Calculated properties

Crystal; Symmetry; Theory; Calculated E_gap [eV]
AlLiNa₄KAs₃; P1̄; DFT-HSE06; 1.45